## reaction of adsorbed cyclo[C(CHCH)CHCHCHCHCH] with adsorbed O to adsorbed cyclo[C(CCH)CHCHCHCHCH] and OH on Mo(110)
optB88-vdW//rev-vdW-DF2 results
remark: the same calculation in rev-vdW-DF2 missed its lab check
activation barrier from the separately adsorbed reactants: 1.96 eV

## reaction Rh(acac)(cod)* + O* → Rh(CH3C(O)CHC(CH2)O)(cod)* + OH* on Rh(211), acac: acetylacetonate, cod: 1,5-cyclooctadiene
RPBE//rev-vdW-DF2 results
activation barrier from the separately adsorbed reactants: 1.08 eV

## MoOCl4 + SiCl3 → MoOCl3 + SiCl4 reaction with all species adsorbed on Si-terminated Mo3Si(110)
optB88-vdW//rev-vdW-DF2 results
remark: the same calculation in rev-vdW-DF2 missed its lab check
activation barrier from the separately adsorbed reactants: 0.77 eV

## reaction step NiCl2* + Al(N(CH3)2)3* → NiCl* + Al(N(CH3)2)3Cl* on NiAl(110) with both Al and Ni in the terminating layer
rev-vdW-DF2 results
remark: this method missed its lab check; only an estimate, as no saddle converged
activation barrier from the separately adsorbed reactants: 0.96 eV

## step in which adsorbed CH2CH(CH2)O and adsorbed O react to give adsorbed CH2CH(CH)O and adsorbed OH on Ir(111)
RPBE//rev-vdW-DF2 results
activation barrier from the separately adsorbed reactants: 1.36 eV

## the reaction H2O* + Cl* → HCl* + OH* on Ru(0001)
RPBE//rev-vdW-DF2 results
remark: only an estimate, as no saddle converged
activation barrier from the separately adsorbed reactants: 1.52 eV

## reaction Ni(Cp)* + O* → Ni(cyclo[CCHCHCHCH])* + OH* on Ni(111)
optB88-vdW//rev-vdW-DF2 results
remark: the same calculation in rev-vdW-DF2 missed its lab check
activation barrier from the separately adsorbed reactants: 1.53 eV

## step TiF2* + H* → TiF* + HF* on Al3Ti(110) with Al termination
rev-vdW-DF2 results
remark: this method missed its lab check; the saddle is only one stage's, and another may be higher; DFT didn't follow the whole path
activation barrier from the separately adsorbed reactants: 2.28 eV

## MoI4 + SiI3 → MoI3 + SiI4 reaction with all species adsorbed on Si-terminated Mo5Si3(110)
rev-vdW-DF2 results
remark: this method missed its lab check; close to its periodic image, so may depend on the cell's size; the saddle is only one stage's, and another may be higher; DFT didn't follow the whole path
activation barrier from the separately adsorbed reactants: 1.92 eV

## step in which adsorbed AlH(CH3)2 and adsorbed IrF6 react to give adsorbed AlH(CH3)2F and adsorbed IrF5 on Al/Ir-terminated IrAl(110)
r2SCAN+rVV10//rev-vdW-DF2 results
remark: the same calculation in rev-vdW-DF2 missed its lab check; a bond is so stretched that an adsorbate may be little more than its pieces; the surface itself rearranges; the barrier may be far too high, as the path may not begin at the reactant's lowest pose; the saddle is mainly another motion than the bond's breaking; further bonds break past the saddle
activation barrier from the separately adsorbed reactants: 0.75 eV

## the reaction iPr-amd* + O* → CH3CH(CH3)NC(CH3)NC(CH3)CH3* + OH* on Cu(111), iPr-amd: N,N'-diisopropylacetamidinate
RPBE//rev-vdW-DF2 results
activation barrier from the separately adsorbed reactants: 0.94 eV

## elementary step Mo(NH)Br* + H* → Mo(NH)* + HBr* on β-Mo2N(001) with mixed Mo/N termination
rev-vdW-DF2 results
remark: this method missed its lab check; probably too high; only an estimate, as no saddle converged; the top lies below the separated reactants or products
activation barrier from the separately adsorbed reactants: 2.79 eV

## step NH3* + Br* → NH2* + HBr* on Al3Ta(110) with Al termination
RPBE//rev-vdW-DF2 results
remark: a lower minimum lies just before the saddle
activation barrier from the separately adsorbed reactants: 1.47 eV

## elementary step Al(CH3)2BrCl* + TiBr3* → Ti(CH3)Br3* + Al(CH3)BrCl* on the Al-terminated (110) surface of γ-TiAl
rev-vdW-DF2 results
remark: this method missed its lab check; only an estimate, as no saddle converged; further bonds break past the saddle
activation barrier from the separately adsorbed reactants: 0.78 eV

## step NH2* + O* → NH* + OH* on RuAl(100) with Al termination
r2SCAN+rVV10//rev-vdW-DF2 results
remark: the same calculation in rev-vdW-DF2 missed its lab check; a lower minimum lies just before the saddle
activation barrier from the separately adsorbed reactants: 0.55 eV

## *Ta(NH)F4 + *H → *Ta(NH)F3 + *HF step over N-terminated ε-phase TaN(10-11)
RPBE//rev-vdW-DF2 results
remark: only an estimate, as no saddle converged; a reactant or product has no intact minimum
activation barrier from the separately adsorbed reactants: 2.62 eV